DFT results

r2SCAN+rVV10 gives TaSiSe (#129) an interband ε_2 at 0.5 eV of 20, an interband ε_2 at 0.75 eV of 16, an interband ε_2 at 1 eV of 9.4, an interband ε_2 at 1.25 eV of 7.4, an interband ε_2 at 1.5 eV of 9.7 and an interband ε_2 at 2 eV of 11.
r2SCAN+rVV10 gives SrYBi (#139) an average QTAIM charge of Sr of 1.32 e, an average QTAIM charge of Y of 0.75 e and an average QTAIM charge of Bi of -2.07 e.
r2SCAN+rVV10 predicts that C₁₀H₁₈Cl₄CoN₂O₂ (#2) has a C 2p orbital occupancy per atom of 2.7, a mean energy of the filled carbon 2p states measured from the valence band edge of -5.77 eV, an O 2p orbital occupancy per atom of 4.8, a mean energy of the filled oxygen 2p states measured from the valence band edge of -5.24 eV, a Cl 3p orbital occupancy per atom of 5.6 and a mean energy of the filled chlorine 3p states measured from the valence band edge of -2.59 eV.
HSE06 predicts that RbLuMo2O8 (P-3m1) has a calculated band gap of 5.56 eV.
r2SCAN+rVV10 predicts that RbLiSnAs2 (C2/m) has a shortest Li–As bond length of 2.54 Å, a shortest Sn–As bond length of 2.60 Å and a shortest Rb–As bond length of 3.48 Å.
r2SCAN gives GdYO₂Se (#156) a calculated band gap of 2.56 eV.
r2SCAN+U predicts that CaMn₃O₅ (#11) has a ΔE_f of -2.33 eV per atom.
r2SCAN predicts that Gd2O3 (R-3c) has an avg. spin mag. moment per Gd (own + induced) of 7 μ_B.
r2SCAN predicts that MnFeAl (I4mm) has an on-site magnetic moment m_Mn of 3.39 μ_B, an on-site magnetic moment m_Fe of 2.63 μ_B and an on-site magnetic moment m_Al of -0.12 μ_B.
r2SCAN shifted to the HSE06 gap gives NaSr₃NbO₆ (#167) a threshold energy for direct absorption of 1 per micrometer of 5.10 eV, a calculated absorption threshold measured from the band-gap energy of 0.15 eV, a threshold energy for direct absorption of 10 per micrometer of 5.25 eV, an α at 589 nm (direct transitions only) of 0.00 per μm and an ideal solar cell efficiency for a 0.5 μm thick absorber with direct absorption only of 0.0 %.
r2SCAN gives Ti₆NiRh₅ (#71) a principal EFG component V_zz at the Ni site of -0.99 ×10²¹ V/m², a nickel electric field gradient (EFG) asymmetry parameter of 0.19, a magnitude of the Ni quadrupole coupling constant of 3.86 MHz and a max. NQR freq. (Ni) of 1.94 MHz.
r2SCAN gives KNd(SO4)2 (P-1) a single-crystal elastic constant C11 of 81.3 GPa, a single-crystal elastic constant C12 of 29.7 GPa, a single-crystal elastic constant C13 of 30.7 GPa, a single-crystal elastic constant C22 of 105 GPa, a single-crystal elastic constant C23 of 28.6 GPa and a single-crystal elastic constant C33 of 42.1 GPa.
r2SCAN gives InGa2Al (P4/mmm) a PDOS(E_F) of indium 5s orbitals per eV per atom of In of 0.14, a PDOS(E_F) of indium 5p orbitals per eV per atom of In of 0.28, a PDOS(E_F) of gallium 4s orbitals per eV per atom of Ga of 0.12, a PDOS(E_F) of gallium 4p orbitals per eV per atom of Ga of 0.30 and a PDOS(E_F) of aluminum 3p orbitals per eV per atom of Al of 0.22.
r2SCAN shifted to the HSE06 gap predicts that NaAlB₁₄ (#74) has a n_∞ of 2.81, a high-frequency dielectric constant of 7.92, a real refractive index (589 nm) of 2.96, a long-wavelength birefringence of 0.044, a refractive-index anisotropy at 589 nm of 0.063 and a threshold energy for direct absorption of 1 per micrometer of 3.14 eV.
r2SCAN+rVV10 predicts that K3LaCe2Se6 (C2/m) has a K 3p orbital occupancy per atom of 6.0, a mean energy of the filled potassium 3p states measured from the valence band edge of -14.29 eV, a La 5d orbital occupancy per atom of 1.7, a La 4f orbital occupancy per atom of 0.2, a mean energy of the filled lanthanum 4f states measured from the valence band edge of -2.08 eV and a Ce 5d orbital occupancy per atom of 1.7.
r2SCAN+rVV10 predicts that C₉H₄ClErN₂O₈ (#2) has a principal EFG component V_zz at the Cl site of -3.05 ×10²¹ V/m², a chlorine electric field gradient (EFG) asymmetry parameter of 0.35, a magnitude of the Cl quadrupole coupling constant of 6.03 MHz and a max. NQR freq. (Cl) of 3.08 MHz.
r2SCAN+U gives Ba₂MgFe₂B₂P₄O₁₈ (#1) a slope of E_g versus pressure of -22.5 meV/GPa, a calculated volume deformation potential of the band gap a_V of 2.10 eV, a logarithmic derivative of the magnetic moment with respect to volume of 0.05 and an inverse volume compressibility of 93.6 GPa.
r2SCAN+rVV10 gives C₈H₁₀Br₂N₆O₂Zn (#2) a mean atomic volume of 11.0 Å^3/atom.
r2SCAN shifted to the HSE06 gap predicts that Li2PbGeSe4 (I-42m) has a n_∞ of 2.78, a high-frequency dielectric constant of 7.72, a real refractive index (589 nm) of 3.16, a long-wavelength birefringence of 0.028, a refractive-index anisotropy at 589 nm of 0.044 and a threshold energy for direct absorption of 1 per micrometer of 2.59 eV.
r2SCAN+SOC predicts that K₂FeGeTe₄ (#121) has a Fe orbital moment for magnetization along the c axis of 0.064 μ_B and a μ_orb of Fe (spins ∥ [1 1̄ 0]) of 0.098 μ_B.
r2SCAN gives Ta3C2 (P-3m1) a 400–700 nm absorption cross section per volume of a sphere in water in the small-particle limit of 13 μm²/μm³ and a 700–1350 nm absorption cross section per volume of a sphere in water in the small-particle limit of 4.6 μm²/μm³.
r2SCAN gives SmPdSn (#62) a reflectance at 450 nm of 39 %, a reflectance at 550 nm of 41 %, a reflectance at 633 nm of 45 % and a reflectance at 650 nm of 46 %.
r2SCAN+U predicts that CsMnP₆O₁₈ (#2) has an on-site magnetic moment m_Mn of 2.60 μ_B.
r2SCAN+rVV10 gives KLaGeSe₄ (#4) a single-crystal elastic constant C11 of 55.9 GPa, a single-crystal elastic constant C12 of 13.9 GPa, a single-crystal elastic constant C13 of 12.7 GPa, a single-crystal elastic constant C22 of 50.2 GPa, a single-crystal elastic constant C23 of 10.0 GPa and a single-crystal elastic constant C33 of 35.2 GPa.
r2SCAN+rVV10 gives AgIn₆Bi₂ (#14) an ω_p of 4.91 eV, a Fermi velocity v_F (rms) of 7.44 ×10⁵ m/s, a resistivity–mean free path product (ρλ) of 16.2 ×10⁻¹⁶ Ω m², a plasma frequency along the direction where it is lowest of 4.41 eV, a largest intraband plasma frequency of 5.17 eV and a resistivity–mean free path product along the best axis of 15.1 ×10⁻¹⁶ Ω m².
r2SCAN gives Nb3Cu4Si4 (Immm) an average QTAIM charge of Nb of 1.08 e, an average QTAIM charge of Cu of -0.38 e and an average QTAIM charge of Si of -0.43 e.
r2SCAN gives YFeCoB₂ (#119) an average interband contribution to Im(ε) in the 800–2500 nm range of 29.
r2SCAN predicts that ScZrPd₁₄ (#123) has a distance between nearest palladium atoms of 2.79 Å, a shortest Sc–Pd bond length of 2.79 Å and a shortest Zr–Pd bond length of 2.79 Å.
r2SCAN+rVV10 gives C₂₄H₂₇N₃O₈SZn (#1) a splitting of the top two valence bands of 0.03 eV.
r2SCAN predicts that Hf₃Ni (#223) has a distance between nearest hafnium atoms of 2.66 Å and a shortest Hf–Ni bond length of 2.97 Å.
r2SCAN predicts that HfZr₂Ru₅B₂ (#127) has a mean atomic volume of 14.0 Å^3/atom.
r2SCAN predicts that PmDyV₂O₈ (#119) has a conduction-band effective mass of 1.20 m₀.